Calculations on Cd2Y (P6/mmm) with GGA-PBEsol yield a minimum optical phonon frequency ω_min at the Γ point (imaginary modes negative) of 70.19 1/cm. Calculations on FeCo2Mg4 (I4/mmm) (on the lattice of FeCo2Al4) with GGA-PBEsol yield a minimum optical phonon frequency ω_min at the Γ point (imaginary modes negative) of -85.20 1/cm. With HSE, we obtain for InLu2OSc (P4/mmm) a minimum optical phonon frequency ω_min at the Γ point (imaginary modes negative) of 110.6 1/cm. With GGA-PBEsol, we obtain for Ba3CdPd3Si2Zn3 (Cm) a minimum optical phonon frequency ω_min at the Γ point (imaginary modes negative) of 39.71 1/cm.